First-principles data

Within rev-vdW-DF2, Zn(acac) adsorbed on Ru(0001) (acac: acetylacetonate) is found to have a longest Zn-O bond length within the adsorbate of 2.10 Å and a C-O bond length within the adsorbate of 1.33 Å.